Calculated properties

According to r2SCAN meta-GGA, Y8CuAl3 [P63mc] has an average net Bader charge per Y atom of 1.23 e, an average net Bader charge per Cu atom of -2.64 e and an average net Bader charge per Al atom of -2.40 e. According to r2SCAN meta-GGA, CrPd3Au4 [Immm] has an average net Bader charge per Cr atom of 1.04 e, an average net Bader charge per Pd atom of -0.14 e and an average net Bader charge per Au atom of -0.16 e. At the r2SCAN meta-GGA level, La3RhAu2 [C2/m] shows an average net Bader charge per La atom of 1.47 e, an average net Bader charge per Rh atom of -1.71 e and an average net Bader charge per Au atom of -1.35 e. According to r2SCAN meta-GGA, barium lanthanum indate [P2_1/c] has an average net Bader charge per Ba atom of 1.57 e, an average net Bader charge per La atom of 2.07 e, an average net Bader charge per In atom of 1.92 e and an average net Bader charge per O atom of -1.39 e. At the r2SCAN meta-GGA level, Sr2MnCrN4 [Pmmn] shows an average net Bader charge per Sr atom of 1.50 e, an average net Bader charge per Mn atom of 1.25 e, an average net Bader charge per Cr atom of 1.75 e and an average net Bader charge per N atom of -1.50 e. At the r²SCAN+rVV10 level, LaMg3As3 [P6_3/mmc] shows an average net Bader charge per La atom of 1.68 e, an average net Bader charge per Mg atom of 1.60 e and an average net Bader charge per As atom of -2.16 e. According to r2SCAN meta-GGA, NiIrGa2 [P4/mmm] has an average net Bader charge per Ni atom of -0.31 e, an average net Bader charge per Ir atom of -0.93 e and an average net Bader charge per Ga atom of 0.62 e. According to r2SCAN meta-GGA, Y2CoRu3Si4 [P-4m2] has an average net Bader charge per Y atom of 1.79 e, an average net Bader charge per Co atom of -0.48 e, an average net Bader charge per Ru atom of -1.24 e and an average net Bader charge per Si atom of 0.15 e. According to r2SCAN meta-GGA, Sc3Pt4Al4 [Immm] has an average net Bader charge per Sc atom of 1.67 e, an average net Bader charge per Pt atom of -3.10 e and an average net Bader charge per Al atom of 1.85 e. At the r²SCAN+U+rVV10 level, Rb2MnInBr6 [Fm-3m] shows an average net Bader charge per Rb atom of 0.89 e, an average net Bader charge per Mn atom of 1.32 e, an average net Bader charge per In atom of 1.14 e and an average net Bader charge per Br atom of -0.71 e. At the r2SCAN meta-GGA level, Ta4Ni2N [Fd-3m] shows an average net Bader charge per Ta atom of 0.93 e, an average net Bader charge per Ni atom of -0.91 e and an average net Bader charge per N atom of -1.90 e. According to r2SCAN meta-GGA, CaPd(PO4)2 [P-3] has an average net Bader charge per Ca atom of 1.71 e, an average net Bader charge per Pd atom of 1.67 e, an average net Bader charge per P atom of 3.85 e and an average net Bader charge per O atom of -1.39 e. According to r2SCAN meta-GGA, Mn2Fe2Ru [C2/m] has an average net Bader charge per Mn atom of 0.43 e, an average net Bader charge per Fe atom of -0.03 e and an average net Bader charge per Ru atom of -0.80 e. At the r²SCAN+rVV10 level, RbTlAg2Cl6 [R3] shows an average net Bader charge per Rb atom of 0.87 e, an average net Bader charge per Tl atom of 1.37 e, an average net Bader charge per Ag atom of 0.63 e and an average net Bader charge per Cl atom of -0.58 e. According to r2SCAN meta-GGA, SrAu4Zn6 [P-6m2] has an average net Bader charge per Sr atom of 1.45 e, an average net Bader charge per Au atom of -0.96 e and an average net Bader charge per Zn atom of 0.40 e. At the r²SCAN+U level, Cu2ZnO3 [Pmmn] shows an average net Bader charge per Cu atom of 1.15 e, an average net Bader charge per Zn atom of 1.34 e and an average net Bader charge per O atom of -1.21 e. At the r²SCAN+rVV10 level, Cs2CuAmBr6 [Fm-3m] shows an average net Bader charge per Cs atom of 0.86 e, an average net Bader charge per Cu atom of 0.72 e, an average net Bader charge per Am atom of 1.74 e and an average net Bader charge per Br atom of -0.70 e. At the r2SCAN meta-GGA level, BaU2S5 [P21/c] shows an average net Bader charge per Ba atom of 1.48 e, an average net Bader charge per U atom of 2.14 e and an average net Bader charge per S atom of -1.15 e. At the r²SCAN+U level, CaFe2NpO6 [P1] shows an average net Bader charge per Ca atom of 1.61 e, an average net Bader charge per Fe atom of 1.49 e, an average net Bader charge per Np atom of 2.78 e and an average net Bader charge per O atom of -1.23 e. At the r2SCAN meta-GGA level, Na3Np3ZrS8 [R-3m] shows an average net Bader charge per Na atom of 0.87 e, an average net Bader charge per Np atom of 1.88 e, an average net Bader charge per Zr atom of 2.19 e and an average net Bader charge per S atom of -1.31 e. At the r²SCAN+rVV10 level, YBiS [P4/nmm] shows an average net Bader charge per Y atom of 1.92 e, an average net Bader charge per Bi atom of -0.59 e and an average net Bader charge per S atom of -1.33 e. At the r2SCAN meta-GGA level, Fe4RuAl5 [P4/mmm] shows an average net Bader charge per Fe atom of -1.38 e, an average net Bader charge per Ru atom of -2.57 e and an average net Bader charge per Al atom of 1.62 e. At the r2SCAN meta-GGA level, Sc2Se [Pnma] shows an average net Bader charge per Sc atom of 0.91 e and an average net Bader charge per Se atom of -1.74 e. At the r²SCAN+rVV10 level, TcClF3 [Cmmm] shows an average net Bader charge per Tc atom of 2.10 e, an average net Bader charge per Cl atom of -0.28 e and an average net Bader charge per F atom of -0.61 e.